DFT results

Compound, Symmetry, System, Theory, Remark, Result
ScIrCoSn, F-43m, -, r²SCAN+rVV10, -, density of states within about 0.2 eV of the Fermi energy 0.308 states/eV per atom; average Fermi velocity 5.563 10⁵ m/s; spin polarization around the Fermi energy 65.81 %; largest local magnetic moment (spin contribution) 1.396 μB
CuSn2, Fm-3m, "(311) surface, 9.6 Å film", r²SCAN+SOC, -, density of states within about 0.2 eV of the Fermi energy 0.412 states/eV per atom
CoPdSn2, P-3m1, "(10-10) surface, 13.6 Å film", BLYP, -, density of states within about 0.2 eV of the Fermi energy 0.548 states/eV per atom
lanthanum iridium germanide LaIr₄Ge₆, -, "film, in (001) orientation,, thickness: approx. 9 Å, indexing: ordered cell, substitution: Sn for outermost Ge", GGA-PBEsol, -, density of states within about 0.2 eV of the Fermi energy 0.551 states/eV per atom
W₂ReS₄Se₂, "Cm, monoclinic", "2D sheet, 2-layer", LDA, -, density of states within about 0.2 eV of the Fermi energy 0.556 states/eV per atom
MAX-phase Zr₂GaC(11-20) slab, -, 8.2 Å thick film, r²SCAN, -, density of states within about 0.2 eV of the Fermi energy 0.656 states/eV per atom
zirconium molybdenum nitride Zr₂MoN₃, "C2/m, monoclinic", "(100) face, 17.1 Å thick film", HSE, -, density of states within about 0.2 eV of the Fermi energy 0.282 states/eV per atom
magnesium vanadium nitride MgVN₂, "R-3m, rhombohedral", "(11-20) face, 5.8 Å thick film", r²SCAN+SOC, -, density of states within about 0.2 eV of the Fermi energy 0.223 states/eV per atom; largest local magnetic moment (spin contribution) 1.054 μB; largest single-atom μ_orb (magnitude) 0.011 μB
FeZn intermetallic, "P4/mmm, tetragonal", "(110) face, 5.4 Å thick film", GGA-PBEsol, -, density of states within about 0.2 eV of the Fermi energy 0.701 states/eV per atom; spin polarization around the Fermi energy -61.32 %; largest local magnetic moment (spin contribution) 2.437 μB
BaCu2In, R-3m, "(11-20) surface, 6.7 Å film", HSE, -, density of states within about 0.2 eV of the Fermi energy 0.658 states/eV per atom
potassium manganese telluride KMnTe₂, "I-4m2, tetragonal", "(100) face, 10.7 Å thick film", vdW-DF-C09, -, density of states within about 0.2 eV of the Fermi energy 0.405 states/eV per atom; spin polarization around the Fermi energy 61.45 %; largest local magnetic moment (spin contribution) 4.067 μB
hafnium titanium nickel silicide HfTiNiSi₃, "Amm2, orthorhombic", -, mBEEF, -, density of states within about 0.2 eV of the Fermi energy 0.676 states/eV per atom
PtNi2B, Cmcm, "(010) surface, 8.3 Å film", HSE, -, density of states within about 0.2 eV of the Fermi energy 0.368 states/eV per atom
ZrTiSn intermetallic, "I4/mmm, tetragonal", "(001) face, 7.8 Å thick film", PBEsol+SOC, -, density of states within about 0.2 eV of the Fermi energy 1.428 states/eV per atom; largest local magnetic moment (spin contribution) 0.323 μB; largest single-atom μ_orb (magnitude) 0.009 μB
hafnium molybdenum germanide HfMoGe, "Pnma, orthorhombic", "(100) face, 10.4 Å thick film", HSE12s, -, density of states within about 0.2 eV of the Fermi energy 0.447 states/eV per atom
Mg2LaZn4, I4/mmm, "(100) surface, 10.4 Å film", HSE, doubtful, density of states within about 0.2 eV of the Fermi energy 0.377 states/eV per atom
Ti4VIr3, I4/mmm, -, r²SCAN, -, density of states within about 0.2 eV of the Fermi energy 0.432 states/eV per atom
Ag₅Al intermetallic, "P-62m, hexagonal", "(10-10) face, 17.1 Å thick film", r²SCAN, -, density of states within about 0.2 eV of the Fermi energy 0.298 states/eV per atom
VPdAu intermetallic, "I4mm, tetragonal", -, r²SCAN, -, density of states within about 0.2 eV of the Fermi energy 0.988 states/eV per atom; average Fermi velocity 3.329 10⁵ m/s
Y₃Ni₂Zn intermetallic, "P4/mmm, tetragonal", "(101) face, 6.5 Å thick film", HSE, -, density of states within about 0.2 eV of the Fermi energy 0.591 states/eV per atom
MoPd₇ intermetallic, "I4/mmm, tetragonal", "(100) face, 5.8 Å thick film", GGA-PBEsol, -, density of states within about 0.2 eV of the Fermi energy 1.238 states/eV per atom
HfZrBi intermetallic, "Pnma, orthorhombic", "(010) face, 7.8 Å thick film", BLYP, -, density of states within about 0.2 eV of the Fermi energy 0.998 states/eV per atom
Rh₃Co₇ intermetallic, "Amm2, orthorhombic", -, GAM, -, density of states within about 0.2 eV of the Fermi energy 0.849 states/eV per atom; spin polarization around the Fermi energy -64.77 %; largest local magnetic moment (spin contribution) 1.929 μB
Ta2NbW5, I4/mmm, "(100) surface, 11.3 Å film", HSE12s, doubtful, density of states within about 0.2 eV of the Fermi energy 0.522 states/eV per atom